First-principles data

Hf(OiPr)4 adsorbed on α-cristobalite SiO2(101) with 4.9 single silanols per nm², coverage 0.61 per nm², intact by RPBE-D3//r2SCAN+rVV10 (remark: the same calculation in r2SCAN+rVV10 missed its lab check; counts from the monomer, though the vapour can be largely dimers; at best metastable, as a reacted form is lower in r2SCAN+rVV10) => energy of adsorption, negative when adsorption is favorable -1.36 eV